[r2SCAN+SOC] SnCuO2 in P4mm, sheet, 2 layers (remark: doubtful): D(E) averaged from about 0.2 eV below to about 0.2 eV above EF = 0.246 states/eV per atom
[revPBE] Mo2W2SeS3Te4, 2D form (remark: doubtful): VBM depth below vacuum = 5.5 eV